Computed values

AlB$_{2}$N$_{2}$Sb (Imm2), on the lattice of AlB2N2As
functional: mTASK
DOS near E$_{F}$ (about ±0.2 eV): 0.153 states/eV per atom